We ran MACE-MPA-0 (machine-learned potential) on Tl4SbAsBi2 (I-4) and found that its elastic stiffness coefficient c44 is 6.83 GPa, its polycrystalline Poisson's ratio ν (Hill average) is 0.406, its longitudinal sound speed in the polycrystalline material is 2.215 km s⁻¹, its polycrystalline transverse sound velocity is 0.883 km s⁻¹ and its Debye characteristic temperature from elastic data is 88.43 K.

We ran PBEsol+SOC on tetragonal PtCo2Ti (P4/mmm) (-2.25% biaxial strain in the (001) plane) and found that its magnetization M is 0.45 Bohr magnetons per atom.

When tetragonal Sn2ZnMgSb4 (I-4) (at 4.5 GPa) is calculated with DFT-r2SCAN, the atomic volume is 30.5 A^3/atom.

When pyrite platinum dinitride (+0.8% biaxial strain in the (001) plane) is calculated with DFT-r2SCAN, the elastic strain energy is 3.032 meV per atom and the average in-plane stress (tensile positive) is 6.368 GPa.

We ran HSE12 on tetragonal W2VZr (P4/mmm) and found that its average DOS within approximately ±0.2 eV of the Fermi level is 0.894 states/eV per atom and its mean Fermi velocity ⟨vF⟩ is 5.209 10⁵ m/s.

When TiNiC (P-62m) is calculated with DFT-PBEsol, the average DOS within approximately ±0.2 eV of the Fermi level is 0.403 states/eV per atom, the polycrystalline shear modulus in the Voigt-Reuss-Hill approximation is 144.5 GPa, the Young's modulus (Voigt–Reuss–Hill average) is 369.7 GPa, the elastic stiffness coefficient c11 is 461.6 GPa, the elastic stiffness coefficient c12 is 186.0 GPa and the elastic stiffness coefficient c13 is 195.3 GPa.

We ran DFT-PBEsol on orthorhombic Nb2TiZrN4 (Pmmm) and found that its average DOS within approximately ±0.2 eV of the Fermi level is 0.457 states/eV per atom, its polycrystalline shear modulus in the Voigt-Reuss-Hill approximation is 162.7 GPa, its Young's modulus (Voigt–Reuss–Hill average) is 414.4 GPa, its polycrystalline Poisson's ratio ν (Hill average) is 0.274, its longitudinal sound speed in the polycrystalline material is 8.339 km s⁻¹ and its polycrystalline transverse sound velocity is 4.655 km s⁻¹.

When PuCl3 (P63/m) (+4.5% biaxial strain in the (0001) plane, other dimensions held) is calculated with PBEsol+SOC (remark: doubtful), the average DOS within approximately ±0.2 eV of the Fermi level is 2.073 states/eV per atom.

We ran DFT-r2SCAN on rhombohedral Cd7Se3Te4 (R3m) (on the lattice of Hg7Se3Te4) (remark: without LO-TO splitting) and found that its highest-frequency Γ mode without LO–TO splitting is 188 cm^-1.

We ran PBE0-1/3 on rhombohedral KAcSe2 (R-3m) (on the lattice of AcTlSe2) and found that its calculated Eg (direct) is 4.865 eV.

We ran BEEF-vdW on tetragonal Pt5IrNb2 (I4/mmm) and found that its average DOS within approximately ±0.2 eV of the Fermi level is 1.027 states/eV per atom.

When hexagonal MnCd2S3 (P63mc) (+2% biaxial strain in the (11-20) plane) is calculated with WC (remark: not the ground state), the calculated band-gap energy is 0.51 eV.